Simulation summary

formula	space group	case	theory	remark	calculated largest eigenvalue gap in the neighborhood of the Fermi level [eV]	calculated energy of the lowest unoccupied state relative to the highest occupied state [eV]	experiment
CdI2-type hafnium(IV) sulfide	-	-	HSE06+D3(BJ)	-	1.567	1.567	band gap 1.96 eV (indirect)
Ag2CuPO4	P1	neutral Ag vacancy (5-fold site), 32-atom cell	PBEsol0	doubtful	1.160	1.160	-
Zn₅HgS₃Se₃	#25	neutral Va_Se (site 2 of 3), 24-atom simulation cell	HSE06 hybrid DFT	-	1.615	1.615	-
TiSn4S10	P-3m1	In substituting for Sn (site 2 of 2), 1 in 16	rVV10	doubtful: the cells may differ in a second way, such as a distortion that only some of them made, so their differences needn't come from the stated change	0.499	0.000	-